Simulation summary

Calculations on the (010) surface of BaBe(PO4)F (space group Cc) (ending in O over O) with r2SCAN yield a vertical relaxation of surface oxygen (negative towards the centre of the slab) of -0.14 Å.
With r2SCAN, we obtain for a magnesium substitutional on scandium adjacent to a scandium monovacancy in bixbyite Sc2O3 a metastable ε(2-/-) − E_v of 1.60 eV and a metastable ε(3-/2-) − E_v of 1.04 eV.
Calculations on 2-MnP4 (010) (terminated by P over P and Mn, from the bulk band edges) with HSE06 yield an E_vac − E_VBM of 6.20 eV.
With r2SCAN, we obtain for a neutral titanium monovacancy in gamma-CuTi (space group P4/nmm) (titanium chemical potential at its upper limit) (remark: ends as Cu on Ti's site beside a vacancy of Cu) a formation energy before relaxation of 3.14 eV.
Calculations on TaTi3Te8 (space group R-3m) with r²SCAN+rVV10 yield an exfoliation energy per unit area of 20.8 meV/Å², an exfoliation energy per atom of 84 meV atom⁻¹, an exfoliation energy from a more stable stacking of 23.1 meV/Å², a density of states D(E_F) of the free-standing layer of 0.46 per eV per atom and a work function W of the 2D sheet of 4.81 eV.
With r2SCAN, we obtain for SnZn2La5 (001) (space group I4/mcm) (terminated by Sn over 2 La) a workfunction of 4.13 eV.
With r2SCAN, we obtain for a nitrogen substitutional on oxygen adjacent to a hydrogen interstitial in ZnGaInO4 (space group P2/m) (atomically ordered alloy) a metastable ε(3+/4+) − E_v of -0.51 eV.
With HSE06, we obtain for Mo2LaSbO9 (10-1) (space group C2/c) (terminated by Sb over a half layer of O, O, O, Mo, a half layer of O and MoO, from the bulk band edges) a conduction band minimum below the vacuum level of 3.11 eV.
Calculations on Cu3Si (001) (space group I4/mmm) (terminated by a half layer of CuSi over 2 Cu) with r2SCAN yield a workfunction of 4.52 eV.
Calculations on the (100) surface of AuInCr4S8 (space group F-43m) (ending in half a plane of Au over 2 S, from the bulk band edges) with HSE06 yield a conduction band minimum below the vacuum level of 5.08 eV.
With r²SCAN with HSE06 band edges, we obtain for an antimony substitutional on bismuth in half-Heusler BiPdDy (in the growth limit that most favours this defect) a defect formation energy with E_F halfway between the VBM and CBM of 0.02 eV.
With r²SCAN+U, we obtain for SnCoTeO6 (2-1-14) (space group P-31c) (terminated by a half layer of O over a half layer of O and O) a sphere-integrated magnetic moment of the topmost cobalt atoms of 2.50 μB.
With r2SCAN, we obtain for ZnNa2B6O11 (110) (space group C2/c) (terminated by O over Na, O, B, BO and NaBO2) a vertical relaxation of surface oxygen (negative towards the centre of the slab) of -0.06 Å.
Calculations on a lithium substitutional on strontium in CuSrTeF (space group P4/nmm) with r²SCAN with HSE06 band edges yield an ε(-/0) − E_v of 0.08 eV and an E_c − ε(-/0) of 2.46 eV.
With r²SCAN+rVV10 with HSE06 band edges, we obtain for an oxygen substitutional on phosphorus in Bi2Ca6AsP (space group P21/c) (in the growth limit that most favours this defect) a formation energy in the +1 charge state with the Fermi level at the valence band maximum of 0.69 eV, a formation energy in the 0 charge state with the Fermi level at the valence band maximum of 2.05 eV and a formation energy in the -1 charge state with the Fermi level at the valence band maximum of 3.91 eV.
With r2SCAN, we obtain for CoTiSi (101) (space group Pnma) (terminated by Si over Ti) a sphere-integrated magnetic moment of the topmost cobalt atoms of 0.42 μB.
With r²SCAN+U, we obtain for a random alloy of V1.5Ti1.5O5 (space group C2/c) a formation enthalpy of -2.91 eV atom⁻¹.
With r²SCAN+rVV10, we obtain for ScLuS2Cl2 (space group Pmm2) an exfoliation energy per unit area of 14.4 meV/Å², an exfoliation energy per atom of 47 meV atom⁻¹, a ΔV_vac across the monolayer of 0.10 eV and a monolayer thickness between outermost atomic centers of 5.60 Å.
Calculations on TaTi7N8 (100) (space group Fm-3m) (terminated by Ti4N4 over Ti3TaN4 and, on the other side, terminated by Ti3TaN4 over Ti4N4) with r2SCAN yield an avg. surface energy γ_s of 1.50 J/m2 and a mean direction-averaged surface stress (tensile positive) of 4.0 N/m.
Calculations on NbTi2Si6 (010) (space group C222) (terminated by Nb over 2 Si and, on the other side, terminated by 2 Si over Si) with r2SCAN yield an avg. surface energy γ_s of 2.16 J/m2 and a mean direction-averaged surface stress (tensile positive) of 0.7 N/m.
Calculations on a dilute O solute on N's site in TaMoN (space group P4/nmm) with r2SCAN (remark: with a chemical potential of -2.13 eV for the replaced atom) yield a heat of solution with respect to the pure elemental solute of -2.99 eV.
Calculations on MoBiO4 (102) (space group Cmcm) (terminated by O (out of MoBiO4) over BiMoO3 (out of MoBiO4) and MoBiO4) with r2SCAN yield a half the trace of the surface stress tensor (tensile positive) of -1.1 N/m.
With HSE06, we obtain for a zirconium monovacancy in Zr2CaTeO8 (space group Cmmm) an ε(2-/-) − E_v of 1.73 eV, an E_c − ε(2-/-) of 2.21 eV, an ε(4-/2-) − E_v of 2.70 eV and an E_c − ε(4-/2-) of 1.24 eV.
With r²SCAN with HSE06 band edges, we obtain for a silicon monovacancy in SnSrSi3O9 (space group P-6c2) (in the growth limit that most favours this defect) a defect formation energy with E_F halfway between the VBM and CBM of 6.24 eV.